Calculated properties

Within r²SCAN, Na in solid solution in ZrSi2 [Cmcm] (rich limits set by the pure elements or spontaneous vacancies, ignoring other compounds) (remark: this method missed its lab check) is found to have a Q (V_Si mechanism, equilibrium, Zr-rich, from the most stable site) of 1.29 eV and a Si-rich equilibrium activation enthalpy of diffusion via V_Si, with its most stable site as the zero of energy of 2.49 eV.